Calculated properties

- CdI2-type TiTe2, +1.5% uniaxial strain along [1-100]: GW (G₀W₀@PBEsol) electronic density of states near the Fermi level (within about 0.2 eV) 0.349 states/eV per atom, average v_F 3.930 10⁵ m/s
- Pd7Ga (space group Fm-3m): DFT (PBEsol) Poisson's ratio (Voigt–Reuss–Hill average) 0.371, longitudinal sound speed in the polycrystalline material 4.821 km/s, transverse elastic wave velocity in the polycrystal 2.181 km/s, Debye temperature Θ_D from the average sound velocity 300.6 K
- RbHgBiBr6 (space group P312): DFT (r2SCAN) electron effective mass 0.84 mₑ
- orthorhombic HfGeSi2O8 (space group No. 71): DFT (r2SCAN) harmonic mean of the directional hole effective masses 1.555 mₑ